r²SCAN+rVV10//rev-vdW-DF2 predicts that the dissociation of adsorbed C2H2 into adsorbed CHC and H on Ni(111) (remark: the same calculation in rev-vdW-DF2 missed its lab check) has an activation energy from the adsorbed reactant of 1.13 eV and an energy of the activated complex relative to the reactant in the gas phase of -1.87 eV.
LC-ωPBE-D3(BJ)/SMD//B3LYP-D4 predicts that the aqueous cleavage of the Si-F bond of Si(OSiH3)3-F (a cluster model of fluorinated SiO2) by water (helped by HF) (3 further explicit waters, etchant at 1 mol/L, associative path) (remark: this method missed its lab check; in ωB97M-V/SMD it lies below a neighboring minimum, so is no barrier from that side) has a free energy of TS1 (Si–O formation with H transfer) relative to the isolated reactants at 25 °C of 64.7 kJ mol⁻¹.
r²SCAN+rVV10 predicts that the reaction Hf* + 4 F* + 4 HCl(g) → Hf vacancy + HfCl4(g) + 4 HF(g) at a top Hf atom (originally bonded to already come out onto the surface, 6.3 Å from its site, and has 6 F) on fluorinated m-HfO2(-111) with 18.3 F/nm² (in a rebuilt form of the surface, 1.31 nm² cell) (remark: this method missed its lab check on which materials etch; the surface has many rebuilt forms, and lower ones may exist; the surface is metastable, as it has a lower form) has an overall ΔE per removed atom of 3.61 eV.
RPBE//r²SCAN+rVV10 gives hydroxylated α-Al2O3(0001) (15.3 nm⁻² bridging OH) with 2.9 nm⁻² adsorbed HCl (1.37 nm² cell) a vacuum level offset between the modified and unmodified surfaces (modified minus unmodified), referenced to the bulk-like region of the slab of 2.61 eV.
rev-vdW-DF2 predicts that the reaction CH3C(CH2)CH2* + O* → CH3C(CH)CH2* + OH* on Mo(110) (remark: this method missed its lab check) has an activation energy relative to the separately adsorbed reactants of 1.37 eV.
DD-r²SCAN predicts that Se on N's site in β-Si3N4 (P63/m) (on the N site with 3 Si neighbours at a mean 1.73 Å, net spin 0 μB at charge +1 and 1 μB at charge 0, in a metastable form at charge +1) (remark: one charge is never the lowest (negative U); one vibration describes it poorly; such values missed their lab check) has a dimensionless Huang–Rhys coupling constant S for the defect relaxing in charge state +1 from its charge 0 geometry of 60, an effective phonon energy ħΩ in charge state +1, along the +1/0 configuration coordinate of 41 meV, an effective phonon energy ħΩ in charge state 0, along the +1/0 configuration coordinate of 34 meV and a FWHM at 0 K of the luminescence from hole capture by a centre of charge 0 of 0.60 eV.
HSE06 (relaxed in HSE06) gives O vacancy in a-Ga2O3 (180-atom sample no. 8) (remark: a learned potential made the glass; not checked against measurements; the RPA puts such levels lower in energy) a trap depth below EC of the (+2/0) level, with the energetically preferred site taken for each charge of 0.73 eV.
a mean-field microkinetic model on r²SCAN+rVV10//rev-vdW-DF2 (worse than guessing on published processes) predicts that thermal Rh ALD (precursor: Rh(C2H4)2(acac), reactant: B2H6, substrate: Rh(211)) (doses: 10 Pa for 2 s then 100 Pa for 10 s, with 5 s purges, acac: acetylacetonate) (remark: this model missed its lab check; every site acts as a step edge in the model; the model has no sink for the precursor's carbon, so any that stays limits growth; saturation is unsure, as dense layers rebuild the surface; the slab's lower magnetic state isn't used; no growth of Rh, with solid B6O favoured; that may be false, as this functional puts deposition too far uphill) has a net growth per cycle of rhodium at a deposition temperature of 100 °C of 0.00 atoms/nm².
PBEsol ΔSCF on r²SCAN geometries predicts that the mean line of the regular N atoms inside the electrode in a stack of amorphous ZrO2 between TiN(001) electrodes (remark: one small model of the interface; the stack has a lower, rebuilt form) has a Fermi-level-referenced N 1s binding energy (calibrated with one measured line) of 397.38 eV.
CCSD(T)//ωB97X-D3(BJ) gives the gas-phase dissociation GeH3(SiMe3) → GeH2(SiMe3) + H (remark: not checked against measurements) a bond dissociation energy at 0 K of 3.46 eV.
r²SCAN+rVV10//rev-vdW-DF2 gives the dissociation of adsorbed Si3H8 into adsorbed SiH3SiH2 and SiH3 on the Si-terminated (112) surface of tetragonal WSi2 (remark: the same calculation in rev-vdW-DF2 missed its lab check) an activation energy from the adsorbed reactant of 0.44 eV and an energy of the activated complex relative to the reactant in the gas phase of -0.08 eV.
ωB97X-D3(BJ) predicts that gaseous PBr (name: phosphorus monobromide) has a charge on the P atom from Hirshfeld population analysis (HPA) of 0.05 e, a charge on the Br atom from Hirshfeld population analysis (HPA) of -0.05 e, a Hirshfeld spin density on P of 1.72 and a Hirshfeld spin density on Br of 0.28.
transition-state theory on r²SCAN+rVV10 gives an isolated H adatom on Cu(100) (remark: this method missed its lab check on barriers; only a scale, as the barrier is under 3 kT) a single-path hopping rate in the most favorable direction at 250 °C of 1.8e+11 s⁻¹ and a single-path hopping rate in the most favorable direction at 400 °C of 4e+11 s⁻¹.
r²SCAN+rVV10 predicts that Al_5 supported on the 0.25 ML (2×2) phase of hcp-bound O on Ru(0001) (lowest flat-lying form) (remark: the slab's magnetism may be an artefact) has a minimum Al-Al interatomic distance in the cluster of 2.66 Å, a minimum distance to surface O atoms of 1.81 Å, a net Bader charge of the cluster of 5.46 e, a net spin magnetization of the cluster by Hirshfeld partitioning of 0.0 μB and a binding energy of the cluster to the surface, relative to the free cluster in the same frozen geometry (positive if bound) of 12.31 eV.
r2SCAN meta-GGA gives Ni at the coincidence interface of Cu(111) with bcc Ta(110) (substituting on the most compressed Cu site, one solute atom per 0.78 nm², matched at 14:10 surface cells, rotated by 10.2°, Ta strained by 3.1% and -2.7%) (remark: not checked against measurements; an idealized interface, with no sites tried inside the Ta) an E_seg vs. substitutional solute in bulk Cu (E_seg < 0: segregation favored) of 0.01 eV.
r2SCAN meta-GGA gives the 96 O atoms in reduced-density amorphous InGaZnO4 (ρ = 5.53 g cm⁻³) (defect-free, quenched sample 8) (remark: not checked against measurements; a learned potential made the glass) an average initial-state chemical shift in O 1s binding energy for the 8 atoms coordinated to 2 In and 1 Zn, with respect to the mean over all oxygen atoms of -0.34 eV, an average initial-state chemical shift in O 1s binding energy for the 3 atoms coordinated to 2 In and 2 Zn, with respect to the mean over all oxygen atoms of -0.22 eV, an initial-state ΔBE(O 1s), avg. of the 3 atoms bonded to 3 In vs. avg. of all O of -0.43 eV, an average initial-state chemical shift in O 1s binding energy for the 3 atoms coordinated to 3 In and 1 Ga, with respect to the mean over all oxygen atoms of 0.23 eV, an average initial-state chemical shift in O 1s binding energy for the 8 atoms coordinated to 3 In and 1 Zn, with respect to the mean over all oxygen atoms of -0.15 eV and an initial-state ΔBE(O 1s), avg. of the 3 atoms bonded to 4 In vs. avg. of all O of -0.03 eV.
DD-r²SCAN predicts that a pair made of hydrogen in an interstitial position and an arsenic-for-silicon substitution (H(i)–As(Si)) in α-quartz SiO2 (net spin 0 μB at charge +2 and 1 μB at charge +1) (remark: it has rearranged away from the named sites; one charge is never the lowest (negative U); the pair isn't bound at some charges; such values missed their lab check) has a vertical emission energy for radiative electron capture at charge state +2 of 2.27 eV, a vertical photoionisation energy for electron release from charge state +1 of 9.77 eV, a vertical emission energy for radiative hole capture at charge state +1 of 0.81 eV and a vertical photoionisation energy for hole release from charge state +2 of 8.32 eV.
HSE06 on r²SCAN geometries predicts that an In atom (neighbours O at 2.09, 2.12, 2.16, 2.24 and 2.27 Å; nearest metal Ga at 2.87 Å; 3.78 Å from the defect) at an O vacancy (charge +1; the missing O was bonded to 2 Ga and 1 Zn; nearest metals Ga at 1.7 Å, Ga at 1.7 Å, Zn at 2.0 Å, Zn at 3.1 Å and Zn at 3.5 Å) in amorphous InGaZnO_x (In/Ga/Zn molar ratio 1/3/6) (remark: not checked against measurements; a learned potential made the glass; this method's Ga and In couplings were 30 to 70% too small in two measured radicals; the isotropic part lacks core polarization; this form is never the stable one in HSE06) has an A_iso(¹¹⁵In) of 122 MHz, a principal hyperfine parameter Aii of ¹¹⁵In (smallest in magnitude) of 120 MHz, an intermediate-magnitude principal value of the ¹¹⁵In hyperfine tensor of 120 MHz and a principal ¹¹⁵In hyperfine coupling constant of greatest magnitude of 128 MHz.
PBEsol + Boltzmann transport with electron-phonon scattering predicts that HfAu (P4/nmm) (remark: the same calculation in r2SCAN missed its lab check on Hall coefficients for a constant mean free path) has a low-field Hall coefficient R0 for H ∥ a at T = 295 K of 0.214 ×10⁻¹⁰ m³/C, a low-field ordinary Hall coeff. (295 K, B ∥ c, n-type negative) of 0.963 ×10⁻¹⁰ m³/C, an ordinary Hall coefficient R0 in the weak-field limit at 295 K, averaged over directions (negative for electron-like carriers) of 0.464 ×10⁻¹⁰ m³/C and a phonon-limited Hall mobility at 295 K from direction-averaged transport coefficients of 3.1 cm² V⁻¹ s⁻¹.
r²SCAN+rVV10 gives initially pristine wurtzite ZnO(10-10) with HCl adsorbed at 0.7 nm⁻² (1.34 nm² cell) a vacuum level offset between the modified and unmodified surfaces (modified minus unmodified), referenced to the bulk-like region of the slab of 0.11 eV.
optB88-vdW//rev-vdW-DF2 predicts that the HfCl3/HfSi(210) adsorption system (Si-terminated surface, crystal axes chosen so that b < c < a) (remark: the same calculation in rev-vdW-DF2 missed its lab check) has a ΔE_ads (negative for stable adsorption) of -3.84 eV and an E_f [reference phases: Hf(s), HCl(g), H2(g)] of -6.64 eV.
RPBE//r²SCAN+rVV10 gives the reaction Cl* + H* → HCl(g) (recombinative desorption) at neighbouring atoms of two dimers in one row (Si-Cl and Si-H) on otherwise clean Si(001)-2×1, with one Sn atom just under the site (2.36 nm² cell) (remark: not checked against measurements) a reaction energy to the separated products of 1.86 eV.
rev-vdW-DF2 predicts that chlorine incorporated at one Si lattice site 0.4 Å beneath the TaSi2(10-12) surface (Si-terminated) (Cl relaxes off the site) (remark: this method missed its lab check on pure metals) has a substitutional formation energy E_f (μ_Cl from gaseous HCl minus 1/2 H2, μ_Si from bulk solid Si) of -1.09 eV and an E_segr from a like site at 4.2 Å depth to this site (negative if exothermic) of -4.20 eV.
r²SCAN+rVV10 on rescaled r²SCAN geometries predicts that He trapped at a vacancy of Si in TiSi2 (Fddd, orthorhombic) (He next to 1 Ti, including the vacancy's formation, He taken from He gas, removed Si referred to the pure element) (remark: not checked against measurements) has an E_sol (no ZPE) of 3.86 eV and an impurity solution energy after r2SCAN zero-point correction of 3.95 eV.
r²SCAN+rVV10 predicts that the reaction [C6H6N]* + Ru(C6H6)(chd) → [C6H6N]Ru(C6H6)* + chd (Ru(C6H6)(chd) = (benzene)(1,3-cyclohexadiene)ruthenium) at a full inhibitor layer of aniline (bound by aniline → C6H6N* + ½ H2; 4.5 per nm²), less one molecule per cell, on bare TiN(100) (1.78 nm² cell) (remark: not checked against measurements; an unconfirmed saddle; its electronic state is in doubt) has a saddle-point energy relative to the isolated reactants of 1.74 eV and an energy barrier with respect to the adsorbed state of 2.41 eV.
scalar-relativistic r²SCAN gives an isolated neutral K–Y atom pair (lowest electronic state found, head-on collision, by centre-of-mass energy) (remark: not checked against measurements) a turning-point distance for a collision energy of 1 eV of 2.404 Å, a turning-point distance for a collision energy of 3 eV of 2.099 Å, a turning-point distance for a collision energy of 10 eV of 1.748 Å, a turning-point distance for a collision energy of 30 eV of 1.423 Å, a turning-point distance for a collision energy of 100 eV of 1.085 Å and a turning-point distance for a collision energy of 300 eV of 0.815 Å.
r²SCAN+rVV10 with PBEsol's Born charges and ε∞ gives perovskite CaTiO3:Hf (5 Hf_Ti per 8 f.u.) (one quasi-random cell, stress-free, space group P1, pseudocubic axes a ≤ b ≤ c, single domain at 0 K and fixed strain) (remark: this method missed its lab check; the cell is polar, so this may be a frozen ferroelectric's response; r2SCAN+rVV10 overestimates undoped CaTiO3's permittivity) a smallest eigenvalue of the static dielectric tensor of 31.2, a second-largest principal static dielectric constant of 36.8 and a largest principal static dielectric constant of 41.7.
rev-vdW-DF2//r²SCAN+rVV10 gives Cl-covered Al(100) at a coverage of 18.9 Cl atoms/nm², starting from the clean surface (1.27 nm² cell) (remark: a rebuilt layer, which a real surface needn't reach; r2SCAN+rVV10 missed its lab check on level shifts) a Φ of 5.56 eV and a ΔWF vs. unmodified surface of 1.12 eV.
r²SCAN+rVV10 gives Mo(CO)6 adsorbed on bare Ge(100), with buckled dimers (p(2×2)) (coverage 0.78 per nm², intact) (remark: at best metastable, as a reacted form is lower in r2SCAN+rVV10) a deformation energy of the substrate of 0.01 eV, an E_def(adsorbate) of 0.01 eV, an interaction energy between the deformed adsorbate and the deformed surface of -0.52 eV and an adsorption energy contribution from nonlocal vdW correlation of -0.39 eV.
dielectric-dependent range-separated hybrid r²SCAN predicts that S_Te in free-standing monolayer 2H-MoTe2 has a most stable charge state for EF at midgap of 0.00 e and a single stable charge state of 0.00 e.
HSE06 hybrid DFT predicts that (Be, Sn)-codoped w-AlN with Be on 25% and Sn on 25% of cation sites (stress-free, one quasi-random Al24Be12Sn12N48 cell, single domain) (remark: not checked against measurements) has a second-order elastic constant C11 of 323 GPa, a second-order elastic constant C12 of 111 GPa, a second-order elastic constant C13 of 106 GPa, a second-order elastic constant C33 of 321 GPa and a second-order elastic constant C44 of 100 GPa.
r2SCAN meta-GGA predicts that an O atom (bonded to 3 Ga at 1.85 to 1.97 Å) (the lower in coupling of 2 such) in Ga-Zn-O in the amorphous phase (Ga:Zn at. ratio 5:1) (defect-free, quenched sample 2) (remark: such values missed their lab check; a learned potential made the glass) has a nuclear quadrupole coupling constant C_Q of ¹⁷O of 5.74 MHz and an asymmetry parameter of the nuclear quadrupole interaction of 0.26.